DFT results

monoclinic Sn4PtPd2 [C2/m]; r2SCAN meta-GGA; ħω_p 5.18 eV; Fermi velocity vF (rms) 7.67 ×10⁵ m/s; ρ0 × λ 15.0 ×10⁻¹⁶ Ω m²; smallest principal plasma frequency 4.04 eV; ħω_p (max) 6.13 eV; product of bulk resistivity and mean free path (ρ0λ) along the optimal axis 11.3 ×10⁻¹⁶ Ω m²
CuS2F [C2221]; r2SCAN+rVV10; ħω_p 2.09 eV; Fermi velocity vF (rms) 4.71 ×10⁵ m/s; ρ0 × λ 54.4 ×10⁻¹⁶ Ω m²; smallest principal plasma frequency 1.62 eV; ħω_p (max) 2.52 eV; product of bulk resistivity and mean free path (ρ0λ) along the optimal axis 38.8 ×10⁻¹⁶ Ω m²
orthorhombic Ga2Pd5La [Immm]; r2SCAN meta-GGA; ħω_p 4.17 eV; Fermi velocity vF (rms) 5.14 ×10⁵ m/s; ρ0 × λ 15.6 ×10⁻¹⁶ Ω m²; smallest principal plasma frequency 3.46 eV; ħω_p (max) 4.92 eV; product of bulk resistivity and mean free path (ρ0λ) along the optimal axis 12.5 ×10⁻¹⁶ Ω m²
trigonal Cu2Pd2LaCa [P-3m1]; r2SCAN meta-GGA; ħω_p 4.06 eV; Fermi velocity vF (rms) 6.63 ×10⁵ m/s; ρ0 × λ 20.9 ×10⁻¹⁶ Ω m²; smallest principal plasma frequency 3.48 eV; ħω_p (max) 4.32 eV; product of bulk resistivity and mean free path (ρ0λ) along the optimal axis 18.1 ×10⁻¹⁶ Ω m²
Ti2Zn3Ga [Pmm2]; r2SCAN meta-GGA; ħω_p 3.07 eV; Fermi velocity vF (rms) 3.13 ×10⁵ m/s; ρ0 × λ 17.1 ×10⁻¹⁶ Ω m²; smallest principal plasma frequency 2.31 eV; ħω_p (max) 4.10 eV; product of bulk resistivity and mean free path (ρ0λ) along the optimal axis 10.3 ×10⁻¹⁶ Ω m²
tetragonal Sn3AgRh4Sr2 [P-4m2]; r2SCAN meta-GGA; ħω_p 3.25 eV; Fermi velocity vF (rms) 4.78 ×10⁵ m/s; ρ0 × λ 22.7 ×10⁻¹⁶ Ω m²; smallest principal plasma frequency 2.64 eV; ħω_p (max) 3.52 eV; product of bulk resistivity and mean free path (ρ0λ) along the optimal axis 19.4 ×10⁻¹⁶ Ω m²
orthorhombic Pd2Sr3P3 [Cmcm]; r2SCAN meta-GGA; ħω_p 2.46 eV; Fermi velocity vF (rms) 4.08 ×10⁵ m/s; ρ0 × λ 38.2 ×10⁻¹⁶ Ω m²; smallest principal plasma frequency 1.11 eV; ħω_p (max) 3.65 eV; product of bulk resistivity and mean free path (ρ0λ) along the optimal axis 19.4 ×10⁻¹⁶ Ω m²
hexagonal CrHf2B6 [P6/mmm]; r2SCAN meta-GGA; ħω_p 3.28 eV; Fermi velocity vF (rms) 5.49 ×10⁵ m/s; ρ0 × λ 26.6 ×10⁻¹⁶ Ω m²; smallest principal plasma frequency 3.22 eV; ħω_p (max) 3.40 eV; product of bulk resistivity and mean free path (ρ0λ) along the optimal axis 23.8 ×10⁻¹⁶ Ω m²
orthorhombic IrRuMg4La2 [Amm2]; r2SCAN meta-GGA; ħω_p 2.84 eV; Fermi velocity vF (rms) 3.10 ×10⁵ m/s; ρ0 × λ 20.9 ×10⁻¹⁶ Ω m²; smallest principal plasma frequency 2.22 eV; ħω_p (max) 3.47 eV; product of bulk resistivity and mean free path (ρ0λ) along the optimal axis 13.8 ×10⁻¹⁶ Ω m²
HfGa [Cmcm]; r2SCAN meta-GGA; ħω_p 4.43 eV; Fermi velocity vF (rms) 5.54 ×10⁵ m/s; ρ0 × λ 14.1 ×10⁻¹⁶ Ω m²; smallest principal plasma frequency 3.19 eV; ħω_p (max) 5.90 eV; product of bulk resistivity and mean free path (ρ0λ) along the optimal axis 7.61 ×10⁻¹⁶ Ω m²
tetragonal CuY5Te4 [I4/m]; r2SCAN+rVV10; ħω_p 1.77 eV; Fermi velocity vF (rms) 3.24 ×10⁵ m/s; ρ0 × λ 53.4 ×10⁻¹⁶ Ω m²; smallest principal plasma frequency 1.56 eV; ħω_p (max) 1.87 eV; product of bulk resistivity and mean free path (ρ0λ) along the optimal axis 50.5 ×10⁻¹⁶ Ω m²
tetragonal FeCo2Ge [P4/mmm]; r2SCAN meta-GGA; ħω_p 5.23 eV; Fermi velocity vF (rms) 7.19 ×10⁵ m/s; ρ0 × λ 14.7 ×10⁻¹⁶ Ω m²; smallest principal plasma frequency 5.19 eV; ħω_p (max) 5.30 eV; product of bulk resistivity and mean free path (ρ0λ) along the optimal axis 13.3 ×10⁻¹⁶ Ω m²